1. SrNi4Ge2 in I4/mcm, tetragonal: DFT-r2SCAN real dielectric function ε1(633 nm) -3.7, ε2 at 633 nm 9.1
2. Pd4Cu3Bi in P4/mmm: DFT-r2SCAN real dielectric function ε1(633 nm) -7.6, ε2 at 633 nm 18
3. MoRh7 in Fm-3m, cubic: DFT-r2SCAN real dielectric function ε1(633 nm) -30, ε2 at 633 nm 40
4. Y2Au3Ga2 in C2/m: DFT-r2SCAN real dielectric function ε1(633 nm) -2.9, ε2 at 633 nm 21